Calculated properties

Task: estimate the PBEsol result for a (110) slab of Al2CoRu in Fm-3m, no. 225 (6.2 Å thin film).
Answer: WF 4.84 eV

When undoped Li3Bi (Fm-3m) is measured, the band gap is 0.7 eV (thermal gap).
Task: estimate the HSEsol result for a substitutional Pb impurity at the Li site (Pb_{Li}) (next to 4 Bi and 4 Li) in cubic lithium bismuthide (1-in-24 replacement) (remark: doubtful).
Answer: calculated widest band gap in the vicinity of the Fermi level 0.208 eV, net spin magnetization integrated over the cell 0.250 μB and highest spin moment of any atom 0.046 μB

Q: What does PBEsol give for a (001) slab of NbTi2CN2 in Immm, no. 71 (4.6 Å thin film)?
A: The E_surf is 2.78 J/m2.

Q: What does HSEsol give for an atomically thin sheet of ordered Sn0.5Ge0.5Se in Pmc21, no. 26 (1-layer) (remark: doubtful)?
A: The valence band maximum below the vacuum level is 5.22 eV.

Task: estimate the PBEsol result for the (100) surface of BaAgNiP2 in I-4m2 (4.1 Å film).
Answer: WF 4.40 eV

Q: What does PBEsol give for TaNb2N3 in Cm?
A: The D(E) averaged from about 0.4 eV below to about 0.4 eV above EF is 0.106 states/eV per atom.

Q: What does PBEsol give for Zn2SiO4 in Pbam (remark: without LO-TO splitting)?
A: The highest phonon wavenumber at q = 0 (without LO–TO splitting) is 793 cm^-1.

Q: What does PBEsol give for an atomically thin sheet of WNbTe3S?
A: The mean nearest-neighbour distance is 2.578 Å, the distance between the outermost atomic planes is 3.886 Å, the cell length a is 3.346 Å, the b-axis length is 6.013 Å, the avg. distance from S to its 3 NNs is 2.404 Å and the avg. distance from Te to its 3 NNs is 2.763 Å.

Task: estimate the PBE result for a (100) slab of SnIrO4 in Cmmm, no. 65 (10.0 Å thin film) (remark: doubtful).
Answer: net spin moment 0.02 μB per atom

Task: estimate the r2SCAN result for HfSiC2 in P3m1, no. 156.
Answer: calculated widest band gap in the vicinity of the Fermi level 1.477 eV and calculated energy separation between the highest filled and lowest empty states 1.477 eV

Task: estimate the PBEsol result for VHfO4 in F222, no. 22.
Answer: highest spin moment of any atom 0.994 μB

Task: estimate the r2SCAN result for a (001) slab of InTa4Te4Se4 in F-43m, no. 216 (16.5 Å thin film).
Answer: mean nearest-neighbour distance 2.610 Å, film thickness (nucleus to nucleus) 14.58 Å and shortest interatomic distance 2.461 Å